Calculated properties

With DFT-PBEsol, we obtain for rhombohedral O6Rb3TeY (No. 167) a theoretical least direct gap of 2.43 eV.
With DFT-HSE06, we obtain for triclinic CsI5Th2 (No. 2) a theoretical least direct gap of 0.67 eV.
With DFT-HSE06, we obtain for orthorhombic CdMg2Se5Zn2 (No. 44) a theoretical least direct gap of 2.46 eV and a theoretical band gap with spin-orbit coupling of 2.39 eV.
Calculations on Cs4Li3MgSbTe3 (C2/m) with DFT-HSE06 yield a theoretical least direct gap of 2.35 eV and a theoretical band gap with spin-orbit coupling of 2.10 eV.